| Crystal | Symmetry | System | Functional | Remark | Result |
|---|---|---|---|---|---|
| substitutional N at the O site in amorphous InGaZnO₄ | - | at an O site originally bonded to Ga at 1.92 Å, Zn at 2.00 Å, Ga at 2.11 Å, In at 2.25 Å, Fermi level at the conduction band minimum, against ½N2 and ½O2 | HSE | a learned potential made the glass; not checked against measurements, and a related check on crystals missed; one site in one model | formation energy (charge +1) 5.76 eV; formation energy (charge -1) 3.73 eV |
| Sn–O₂CH bond cleavage in gas-phase Sn(O₂CH) | - | - | CCSD(T)//ωB97X-D3(BJ) | not checked against measurements; an atom's spin-orbit lowering may be too small | bond dissociation energy at 0 K 4.21 eV |
| gas-phase reaction AlH3(AsH3) → AlH3 + AsH3 | - | - | ωB97M(2)//PBE0-D3(BJ) | this method missed its lab check | bond dissociation enthalpy at 298 K 43.8 kJ/mol |
| W | Im3̄m | freestanding NW (wire axis ∥ [110], D = 0.8 nm), 14 atoms per period | RPBE on rescaled r²SCAN geometries | not checked against measurements | excess energy over the bulk crystal (0 K) 1.750 eV/atom; excess energy per nominal surface area (0 K) 3.44 J/m² |
| W monomer on Mo(110) with a quarter of the first-layer atoms replaced by Si | - | - | GGA-PBEsol | not checked against measurements; the added element's arrangement is assumed | hopping diffusion barrier in the easiest direction 1.047 eV; barrier for exchange with a surface atom 0.740 eV |
| clean Cu(111) | - | reaction Hf(NEtMe)4 → C12H31HfN4* + H* (by C-H scission; Hf(NEtMe)4 = tetrakis(ethylmethylamido)hafnium) at a full inhibitor layer of butanethiol (bound by BuSH → C4H9S* + ½ H2; 6.1 per nm²), 1.48 nm² supercell, gas pressure 10 Pa | transition-state theory on r²SCAN+rVV10 | not checked against measurements; a surface atom is drawn up, over an unknown barrier; from a constrained structure, not a true saddle; the final products' energy is unknown; with estimated vibrations | log10 of the net rate per site in s⁻¹, ignoring competing reactions (150 °C) -37.5; log10 of the net rate per site in s⁻¹, ignoring competing reactions (250 °C) -31.1; log10 of the net rate per site in s⁻¹, ignoring competing reactions (350 °C) -26.8 |
| cubic SrTiO₃ | - | point defect Ge_Ti | r²SCAN with HSE06 band edges | a further charge may be stable | only stable charge 0.00 e |
| clean AlN(11-20) | - | reaction InCH3(g) → InCH3* (adsorption of a growth species), 1.07 nm² cell | rev-vdW-DF2//r²SCAN+rVV10 | not checked against measurements | adsorption energy (negative if bound) -2.15 eV |
| reaction Ru(tmm)(CO)3* → Ru(CH2C(CH)CH2)(CO)3* + H* on Ru(0001) | - | tmm: trimethylenemethane | rev-vdW-DF2 | - | C-H distance in the transition state (breaking bond) 1.55 Å; magnitude of the transition state's imaginary frequency (rigid slab) 818 cm-1; net Bader charge on the adsorbate in the transition state -1.13 e; zero-point correction to the forward barrier -0.14 eV |
| La2Zn3Ge6 | Cmcm | r2SCAN structure, axes c < a < b | r²SCAN | - | ballistic conductance per area (across the (001) plane) 0.199 ×10¹⁵ S/m²; ballistic conductance per area (across the (100) plane) 0.198 ×10¹⁵ S/m²; ballistic conductance per area (across the (010) plane) 0.0978 ×10¹⁵ S/m²; ballistic conductance per area (across the (110) plane) 0.195 ×10¹⁵ S/m²; ballistic conductance per area (across the (101) plane) 0.215 ×10¹⁵ S/m²; ballistic conductance per area (across the (011) plane) 0.195 ×10¹⁵ S/m² |
| amorphous 1:1:4 indium-gallium-zinc oxide | - | In atom (bonded to 5 O; 2.65 Å from the defect) at interstitial H (charge +1; as a hydroxyl; nearest metals Zn at 2.3 Å, Zn at 2.4 Å, Zn at 2.5 Å, Zn at 2.6 Å and In at 2.7 Å) | r²SCAN | not checked against measurements; a learned potential made the glass; without the cell's charged background, about 0.2 eV higher per unit of positive charge; with the core hole its sign may differ | initial-state In 1s binding-energy shift (relative to its element's mean in the defect-free film) 0.08 eV; initial-state In 1s binding-energy shift (relative to the same atom without the defect) 0.45 eV |
| diamond cubic Si | Fd3̄m | point defect Cuᵢ, charge state +1 | r²SCAN + T-matrix | not checked against measurements; rough, as an atom is too loosely held to be harmonic | resonant phonon-scattering frequency 1.9 THz |
| TiN(001)/a-HfO₂/TiN(001) stack with 5.2 extra O atoms per nm² | - | O atom (bonded to 2 Ti at 1.85 to 2.08 Å and 1 Hf at 2.06 Å; 2.4 Å from the defect's centre; 1.5 Å outside the electrode's outer plane) at interstitial F (2.5 Å into the amorphous HfO2 from the electrode's outer plane) in a stack | r²SCAN ΔSCF | atoms' shifts narrowly missed their lab check; one small model of the interface; the stack has a lower, rebuilt form; includes a wider rearrangement of the stack; atoms move off their sites | core-level O 1s binding-energy shift (relative to the same atom without the defect) -0.74 eV |
| RhAl(110)/TiN(111)/RhAl(110) sandwich with CsCl-type RhAl and 7 atomic planes of N-terminated rock-salt TiN | - | lowest layer named first, shared in-plane supercell holding 6:10:6 surface cells, peak strain 1.7%, angle between close-packed rows across the lower interface 19°, across the upper 19° | RPBE | the same calculation in r2SCAN missed its lab check; an idealized interface | work of adhesion (between the TiN and the upper RhAl) 1.41 J/m² |
| CH3CCH adsorbed on Al/Ni-terminated NiAl(110) | - | - | RPBE//rev-vdW-DF2 | the same calculation in rev-vdW-DF2 missed its lab check | adsorption energy (negative if bound) -1.13 eV; formation energy (against CH4(g) and H2(g)) 3.83 eV |
| dissociation of adsorbed Al(C₂H₅)Cl₂ into adsorbed Al(C₂H₅)Cl and Cl on the Al/Co-terminated CoAl(110) surface | - | - | harmonic transition-state theory on RPBE//rev-vdW-DF2 | the saddle is mainly another motion than the bond's breaking | log10 of the forward rate constant in s⁻¹ (200 °C) 12.1; log10 of the forward rate constant in s⁻¹ (300 °C) 12.2; log10 of the forward rate constant in s⁻¹ (400 °C) 12.2; log10 of the backward rate constant in s⁻¹ (300 °C, per site at unit coverages) 9.4; log10 of the reaction probability per collision from the gas (300 °C) 0.0 |